Formula & Space group & Functional & Density of states N(E) averaged over approximately E$_F$ ± 0.2 eV [states/eV per atom] \\
\hline
Zr$_4$N (zirconium nitride) & No. 221 & LDA (VWN) & 0.832 \\